MeOH adsorbed on Ge(110), with one H on each top Ge atom, 0.74 intact molecules per nm²
functional: RPBE-D3//r²SCAN+rVV10
remark: not checked against measurements
electronic adsorption energy ΔE_ads, exothermic negative: -0.21 eV

adsorbed SiH₃CH₃ on the mixed Ru/Si-terminated (110) surface of CsCl-type RuSi with a precoverage of 13.4 O atoms per nm², supercell area of 0.97 nm²
functional: RPBE//rev-vdW-DF2
remark: the same calculation in rev-vdW-DF2 missed its lab check on clean surfaces; the surface itself rearranges; the layer rearranges into a lower form than its reference; it may split as it lands; may include a further rebuilding of the surface
adsorbate binding energy (negative = attractive): 0.19 eV

SiMe3Cl adsorbed on AlN(10-10), with one F on each top Al and one H on each top N, 1.08 intact molecules per nm²
functional: ωB97M-V//r²SCAN+rVV10
remark: not checked against measurements
electronic adsorption energy ΔE_ads, exothermic negative: -0.64 eV

GaMe3 adsorbed on α-cristobalite SiO2(101) with 4.9 OCH3 per nm², 0.61 intact molecules per nm²
functional: r²SCAN+rVV10
remark: not checked against measurements; at best metastable, as a reacted form is lower in r2SCAN+rVV10
electronic adsorption energy ΔE_ads, exothermic negative: -0.74 eV

SiMe3(NMe2) adsorbed on bare β-Si3N4(10-10), 0.76 intact molecules per nm²
functional: r²SCAN+rVV10
remark: not checked against measurements; a bond of the surface opens
electronic adsorption energy ΔE_ads, exothermic negative: -3.07 eV

Si(OEt)4 adsorbed on a free monolayer of WSe2, 0.66 intact molecules per nm²
functional: HSE06-D3//r²SCAN+rVV10
remark: not checked against measurements
electronic adsorption energy ΔE_ads, exothermic negative: -1.08 eV

RhCl(PF3)2 adsorbed on Rh(111) precovered with 11.4 Al per nm², 1.57 nm² cell
functional: optB88-vdW//rev-vdW-DF2
remark: the same calculation in rev-vdW-DF2 missed its lab check on clean surfaces; the surface itself rearranges; the layer rearranges into a lower form than its reference; an adsorbed state may be short-lived; it may split as it lands; the search may have missed a lower arrangement of the layer
adsorbate binding energy (negative = attractive): -4.61 eV

CH₃CH(CH₃)OH on CO-precovered Mo(110) (10.7 CO/nm²), supercell area of 1.12 nm²
functional: RPBE//rev-vdW-DF2
remark: the same calculation in rev-vdW-DF2 missed its lab check on clean surfaces
adsorbate binding energy (negative = attractive): 0.12 eV

CoCp2 adsorbed on Co/Si-terminated CoSi(100) precovered with 1.9 (Cp) per nm², supercell area of 1.56 nm²
functional: RPBE//rev-vdW-DF2
remark: the same calculation in rev-vdW-DF2 missed its lab check on clean surfaces
adsorbate binding energy (negative = attractive): 0.00 eV
E_ads − E_ads(clean surface), positive if weaker: 0.28 eV

HBr adsorbed on the Cu(100)-c(2×2)-Cl adlayer surface (θ_Cl = 0.5 ML, 4-fold hollow sites), 0.99 intact molecules per nm²
functional: vdW-DF2
remark: not checked against measurements
electronic adsorption energy ΔE_ads, exothermic negative: -0.18 eV

chd adsorbed on Ir(111) precovered with 3.1 acac per nm², 1.61 nm² cell, acac: acetylacetonate, chd: 1,3-cyclohexadiene
functional: optB88-vdW//rev-vdW-DF2
remark: the same calculation in rev-vdW-DF2 missed its lab check on clean surfaces; the layer has a lower arrangement that the search missed; the search may have missed a lower arrangement of the layer
adsorbate binding energy (negative = attractive): -0.55 eV

MoOCl₄ on the Si-terminated (110) surface of Mo₃Si precovered with 17.7 Mo/nm², supercell area of 1.35 nm²
functional: optB88-vdW//rev-vdW-DF2
remark: the same calculation in rev-vdW-DF2 missed its lab check on clean surfaces; an adsorbed state may be short-lived; it may split as it lands
adsorbate binding energy (negative = attractive): -7.82 eV
E_ads − E_ads(clean surface), positive if weaker: -4.32 eV

SiCl₃F/CoSi₂(110) with mixed Co/Si termination
functional: r²SCAN+rVV10//rev-vdW-DF2
remark: the same calculation in rev-vdW-DF2 missed its lab check
adsorbate binding energy (negative = attractive): -0.48 eV
formation energy referenced to gas-phase HF, SiH₄, HCl and H₂: -4.35 eV

ZrF₄ at Al-terminated ZrAl₃(110) (D0₂₃ phase)
functional: rev-vdW-DF2
remark: this method missed its lab check
adsorbate binding energy (negative = attractive): -2.19 eV
E_form (ref. Zr(s), HF(g), H₂(g)): -8.58 eV

ZnEt2 adsorbed on zinc-blende ZnS(110), with one H2S for each top Zn, a third of them split into SH and H, 0.82 intact molecules per nm²
functional: HSE06-D3//r²SCAN+rVV10
remark: not checked against measurements
electronic adsorption energy ΔE_ads, exothermic negative: -0.78 eV

Ga(CH3)3 adsorbed on the clean InAs(110) surface, 0.64 intact molecules per nm²
functional: RPBE-D3//r²SCAN+rVV10
remark: the same calculation in r2SCAN+rVV10 missed its lab check
electronic adsorption energy ΔE_ads, exothermic negative: -0.78 eV